First-principles data

Compound & Symmetry & System & Theory & Cleavage energy E_cl [J m⁻²] \\
\hline
rhombohedral H1 I1 Te1 Zr1 & R3m & 2D slab, 2-layer slab & LDA & 0.3 \\
O3-cobalt dioxide & - & 2D slab, 1-layer & r2SCAN+D3(BJ) & 0.3 \\
monoclinic Ga1 In2 Se2 Te1 & Cm & 2D slab, 1-layer & r2SCAN+D3(BJ) & 0.3 \\
triclinic silver(II) triflate (AgC2S2O6F6) & P-1 & 2D slab, 1-layer & r2SCAN+rVV10 & 0.2 \\